Calculated properties

With LDA, we obtain for ordered In$_{0.5}$Ga$_{0.5}$Se (space group I4/mcm, no. 140) a volume of 24 Å³ per atom.